## Mg2CdZn3O6 (C2)
DFT (LDA) results
remark: doubtful: it includes the strain energy of another functional's geometry
ΔH_mix relative to MgZnO2 (P-4m2) and CdZnO2 (P-4m2): 2.466 meV atom⁻¹